ZrNiH3 (space group Cmcm) (r2SCAN structure, axes a < c < b) was studied in r2SCAN + spin-orbit coupling + Boltzmann transport with a constant mean free path (remark: the same calculation in r2SCAN missed its lab check), where its apparent carrier conc. n_Hall at 295 K (from magnitude of avg. R_H) equals 7.26 ×10²² cm⁻³ and its Hall mobility per nm of mean free path at 295 K equals 0.597 cm²/Vs.

Within r2SCAN + Boltzmann transport with a constant mean free path, antiperovskite Y₃InC (r2SCAN-relaxed structure) (remark: this method missed its lab check; its Fermi surface is small, so slight doping could change this greatly) is found to have an apparent carrier conc. n_Hall at 295 K (from magnitude of avg. R_H) of 0.0322 ×10²² cm⁻³ and a Hall mobility per nm of mean free path at 295 K of 7.18 cm²/Vs.

PbTaS₂ (space group P6₃/mmc) (r2SCAN-relaxed structure) was studied in r2SCAN + Boltzmann transport with a constant mean free path (remark: this method missed its lab check; may not be converged; so anisotropic that a polycrystal's value can lie far from the mean), where its apparent carrier conc. n_Hall at 295 K (from magnitude of avg. R_H) equals 0.692 ×10²² cm⁻³ and its Hall mobility per nm of mean free path at 295 K equals 4.23 cm²/Vs.

Au₂TiAl (space group Fm-3m) (r2SCAN-relaxed structure) was studied in LAK + Boltzmann transport with a constant mean free path (remark: the same calculation in r2SCAN missed its lab check; the lattice has imaginary phonons at 295 K in one or more functionals), where its apparent carrier conc. n_Hall at 295 K (from magnitude of avg. R_H) equals 1.62 ×10²² cm⁻³ and its Hall mobility per nm of mean free path at 295 K equals 2.88 cm²/Vs.

W₂NiB₂ (space group Immm) (r²SCAN geometry, a < b < c setting) was studied in HSE06 + Boltzmann transport with a constant mean free path (remark: the same calculation in r2SCAN missed its lab check), where its apparent carrier conc. n_Hall at 295 K (from magnitude of avg. R_H) equals 6.54 ×10²² cm⁻³ and its Hall mobility per nm of mean free path at 295 K equals 0.493 cm²/Vs.

V3CAs (space group Cmcm) (r2SCAN structure, axes a < c < b) was studied in r2SCAN + spin-orbit coupling + Boltzmann transport with a constant mean free path (remark: the same calculation in r2SCAN missed its lab check), where its apparent carrier conc. n_Hall at 295 K (from magnitude of avg. R_H) equals 4.38 ×10²² cm⁻³ and its Hall mobility per nm of mean free path at 295 K equals 1.13 cm²/Vs.

La₄Rh₃ (space group I-43d) (r2SCAN-relaxed structure) was studied in HSE06 + Boltzmann transport with a constant mean free path (remark: the same calculation in r2SCAN missed its lab check), where its apparent carrier conc. n_Hall at 295 K (from magnitude of avg. R_H) equals 3.91 ×10²² cm⁻³ and its Hall mobility per nm of mean free path at 295 K equals 0.629 cm²/Vs.

zirconium digermanide (space group Cmcm) (geometry optimized at the r²SCAN level, axis convention c < a < b) was studied in HSE06 + Boltzmann transport with a constant mean free path (remark: the same calculation in r2SCAN missed its lab check; so anisotropic that a polycrystal's value can lie far from the mean), where its apparent carrier conc. n_Hall at 295 K (from magnitude of avg. R_H) equals 0.266 ×10²² cm⁻³ and its Hall mobility per nm of mean free path at 295 K equals 9.26 cm²/Vs.

YCo₂B₂ (space group I4/mmm) (r2SCAN-relaxed structure) was studied in r2SCAN + spin-orbit coupling + Boltzmann transport with a constant mean free path (remark: the same calculation in r2SCAN missed its lab check), where its apparent carrier conc. n_Hall at 295 K (from magnitude of avg. R_H) equals 2.84 ×10²² cm⁻³ and its Hall mobility per nm of mean free path at 295 K equals 1.53 cm²/Vs.

Within PBEsol + Boltzmann transport with a constant mean free path, Ni₅Al₃ (space group Cmmm) (geometry optimized at the r²SCAN level, axis convention c < a < b) (remark: the same calculation in r2SCAN missed its lab check) is found to have an apparent carrier conc. n_Hall at 295 K (from magnitude of avg. R_H) of 2.22 ×10²² cm⁻³ and a Hall mobility per nm of mean free path at 295 K of 2.27 cm²/Vs.

Within r2SCAN + Boltzmann transport with a constant mean free path, NbRuB (space group Pmma) (r2SCAN-optimized geometry with lattice parameters b < c < a) (remark: this method missed its lab check; so anisotropic that a polycrystal's value can lie far from the mean) is found to have an apparent carrier conc. n_Hall at 295 K (from magnitude of avg. R_H) of 1.32 ×10²² cm⁻³ and a Hall mobility per nm of mean free path at 295 K of 3.13 cm²/Vs.

LaI (space group P63/mmc) (r2SCAN structure) was studied in LAK + Boltzmann transport with a constant mean free path (remark: the same calculation in r2SCAN missed its lab check; the structure isn't fully relaxed; without dispersion, so weakly bound layers or chains may lie too far apart; so anisotropic that a polycrystal's value can lie far from the mean), where its apparent carrier conc. n_Hall at 295 K (from magnitude of avg. R_H) equals 0.834 ×10²² cm⁻³ and its Hall mobility per nm of mean free path at 295 K equals 2.04 cm²/Vs.

Within r2SCAN + spin-orbit coupling + Boltzmann transport with a constant mean free path, tetragonal Nb₄N₃ (r2SCAN-relaxed structure) (remark: the same calculation in r2SCAN missed its lab check) is found to have an apparent carrier conc. n_Hall at 295 K (from magnitude of avg. R_H) of 20.0 ×10²² cm⁻³ and a Hall mobility per nm of mean free path at 295 K of 0.292 cm²/Vs.

Within PBEsol + Boltzmann transport with a constant mean free path, SrAuSi₃ (space group I4mm) (r2SCAN-relaxed structure) (remark: the same calculation in r2SCAN missed its lab check; so anisotropic that a polycrystal's value can lie far from the mean) is found to have an apparent carrier conc. n_Hall at 295 K (from magnitude of avg. R_H) of 0.921 ×10²² cm⁻³ and a Hall mobility per nm of mean free path at 295 K of 3.89 cm²/Vs.

La₄C₂Br₅ (space group Immm) (r²SCAN geometry, a < b < c setting) was studied in LAK + Boltzmann transport with a constant mean free path (remark: the same calculation in r2SCAN missed its lab check; without dispersion, so weakly bound layers or chains may lie too far apart; may not be converged; so anisotropic that a polycrystal's value can lie far from the mean; numerically unsure, as it hardly conducts in one direction), where its apparent carrier conc. n_Hall at 295 K (from magnitude of avg. R_H) equals 0.428 ×10²² cm⁻³.

SrPdIn₄ (space group Cmcm) (DFT-r2SCAN optimised structure, a_0 < c_0 < b_0) was studied in PBEsol + Boltzmann transport with a constant mean free path (remark: the same calculation in r2SCAN missed its lab check), where its apparent carrier conc. n_Hall at 295 K (from magnitude of avg. R_H) equals 6.25 ×10²² cm⁻³ and its Hall mobility per nm of mean free path at 295 K equals 0.601 cm²/Vs.

Within r2SCAN + spin-orbit coupling + Boltzmann transport with a constant mean free path, YNiAl₂ (space group Cmcm) (DFT-r2SCAN optimised structure, a_0 < c_0 < b_0) (remark: the same calculation in r2SCAN missed its lab check; so anisotropic that a polycrystal's value can lie far from the mean) is found to have an apparent carrier conc. n_Hall at 295 K (from magnitude of avg. R_H) of 2.66 ×10²² cm⁻³ and a Hall mobility per nm of mean free path at 295 K of 1.33 cm²/Vs.

BaPb₃ (space group R-3m) (r2SCAN-relaxed structure) was studied in HSE06 + Boltzmann transport with a constant mean free path (remark: the same calculation in r2SCAN missed its lab check; so anisotropic that a polycrystal's value can lie far from the mean), where its apparent carrier conc. n_Hall at 295 K (from magnitude of avg. R_H) equals 1.23 ×10²² cm⁻³ and its Hall mobility per nm of mean free path at 295 K equals 2.35 cm²/Vs.

Pb₂Bi₂Te₅ (space group P-3m1) (r2SCAN-relaxed structure) was studied in PBEsol + Boltzmann transport with a constant mean free path (remark: the same calculation in r2SCAN missed its lab check; without dispersion, so weakly bound layers or chains may lie too far apart; its Fermi surface is small, so slight doping could change this greatly; it has a gap, or nearly one, in some functional, so may be no metal; so anisotropic that a polycrystal's value can lie far from the mean), where its apparent carrier conc. n_Hall at 295 K (from magnitude of avg. R_H) equals 0.115 ×10²² cm⁻³ and its Hall mobility per nm of mean free path at 295 K equals 1.85 cm²/Vs.

Y₅Ge₄ (space group Cmce) (r2SCAN-optimized geometry with lattice parameters b < c < a) was studied in HSE06 + Boltzmann transport with a constant mean free path (remark: the same calculation in r2SCAN missed its lab check; so anisotropic that a polycrystal's value can lie far from the mean), where its apparent carrier conc. n_Hall at 295 K (from magnitude of avg. R_H) equals 0.945 ×10²² cm⁻³ and its Hall mobility per nm of mean free path at 295 K equals 1.85 cm²/Vs.

Within r2SCAN + spin-orbit coupling + Boltzmann transport with a constant mean free path, Hf₂Al (space group I4/mcm) (r2SCAN-relaxed structure) (remark: the same calculation in r2SCAN missed its lab check; so anisotropic that a polycrystal's value can lie far from the mean) is found to have an apparent carrier conc. n_Hall at 295 K (from magnitude of avg. R_H) of 3.81 ×10²² cm⁻³ and a Hall mobility per nm of mean free path at 295 K of 1.19 cm²/Vs.

Within LAK + Boltzmann transport with a constant mean free path, Pd₅ZnSe (space group P4/mmm) (r2SCAN-relaxed structure) (remark: the same calculation in r2SCAN missed its lab check) is found to have an apparent carrier conc. n_Hall at 295 K (from magnitude of avg. R_H) of 1.27 ×10²² cm⁻³ and a Hall mobility per nm of mean free path at 295 K of 1.96 cm²/Vs.

SrPd2Sb2 (space group P4/nmm) (r2SCAN structure) was studied in LAK + Boltzmann transport with a constant mean free path (remark: the same calculation in r2SCAN missed its lab check; so anisotropic that a polycrystal's value can lie far from the mean), where its apparent carrier conc. n_Hall at 295 K (from magnitude of avg. R_H) equals 7.23 ×10²² cm⁻³ and its Hall mobility per nm of mean free path at 295 K equals 0.470 cm²/Vs.

Li₂AgPb (space group F-43m) (r2SCAN-relaxed structure) was studied in r2SCAN + Boltzmann transport with a constant mean free path (remark: this method missed its lab check), where its apparent carrier conc. n_Hall at 295 K (from magnitude of avg. R_H) equals 2.63 ×10²² cm⁻³ and its Hall mobility per nm of mean free path at 295 K equals 1.85 cm²/Vs.